According to HISS+SOC, ordered LiGaSe1.5S0.5 (#5) has a calculated bandgap energy of 3.9 eV.

At the v2-sregTM level, CoMg2Sn (#194) shows an electronic DOS in a window of about ±0.2 eV centered on the Fermi energy of 0.570 states/eV per atom.

At the PBEsol level, AlBNP (#156) (uniaxial strain ∥ [1-100]: -3%) shows a ΔE vs. the undeformed cell of 11.39 meV atom⁻¹ and a tension-positive uniaxial stress of -10.54 GPa.

According to PBEsol, Ca4MgS2Te3 (#44) has a direction-averaged hole mass mh (harmonic mean) of 0.528 m_e and a highest zone-center phonon frequency of the computed cell of 286.5 1/cm.

According to r²SCAN, Mg4VPAs6 (Cm) has a crystal density of 3.520 g/cm^3, a mean NN distance of 2.401 angstrom, a unit cell dimension a of 7.165 angstrom, a b lattice parameter of 12.29 angstrom, a lattice parameter c of 6.735 angstrom and a β (conventional cell) of 90.74 degrees.

According to PBEsol, Ta3TiW4 (#65) has a lowest ω_opt(Γ) (< 0 if imaginary) of 124.4 1/cm, a λ of 0.536 and a 300 K electron mean free path of 6.638 nm.

At the PBEsol level, ZnCuP2O7 (P1) shows a lowest ω_opt(Γ) (< 0 if imaginary) of 78.88 1/cm.

At the HSE12s level, FeNNi2Zn (#123) (remark: doubtful) shows a largest on-site spin moment of 3.191 μB.

According to r²SCAN, BrCl4IRb2Se (#107) ((110) plane strained biaxially by +2.4%, remaining dimensions unchanged) has a direction-averaged optical dielectric constant of 3.604 and a n∞ (orientational average) of 1.898.

According to PBEsol, Mo2N (P63/mmc) (remark: without LO-TO splitting) has a highest phonon wavenumber at q = 0 (without LO–TO splitting) of 573 1/cm.

According to PBEsol, CGe7 (#6) has a lowest ω_opt(Γ) (< 0 if imaginary) of 47.46 1/cm.

According to HSE06, PTeTi (#71) has a lowest ω_opt(Γ) (< 0 if imaginary) of 129.6 1/cm.